NaAsSe2 in Cc; r2SCAN meta-GGA; magnetic moment per atom 0.00 μB/atom
Nb3TeBr7 in P3m1; r²SCAN+rVV10; magnetic moment per atom 0.00 μB/atom
Mg2WRe2O12 in C2/c; r2SCAN meta-GGA; magnetic moment per atom 0.00 μB/atom
Na2SrSbH in Pmma; r²SCAN+rVV10; magnetic moment per atom 0.00 μB/atom
NaMgSb in P4/nmm; r2SCAN meta-GGA; magnetic moment per atom 0.00 μB/atom
Sr2Pb in P6_3/mmc; r2SCAN meta-GGA; magnetic moment per atom 0.00 μB/atom
TlFeO2 in I-42d; r2SCAN meta-GGA; magnetic moment per atom 0.00 μB/atom
AuSbI2Br2 in C2; r2SCAN meta-GGA; magnetic moment per atom 0.00 μB/atom
Bi2NbO4(AsO4) in I-4; r2SCAN meta-GGA; magnetic moment per atom 0.00 μB/atom
AgAuBr2 in Pccm; HSE06+D3; magnetic moment per atom 0.00 μB/atom
CsMgH3 in Pm-3m; r2SCAN meta-GGA; magnetic moment per atom 0.00 μB/atom
SnI2Cl6 in P-1; optB86b-vdW; magnetic moment per atom 0.00 μB/atom